Calculations on cubic Sn3TaC (space group Pm-3m) with LDA+SOC yield a density of electronic states g(E) within roughly 0.2 eV on either side of the Fermi level of 0.818 states/eV per atom.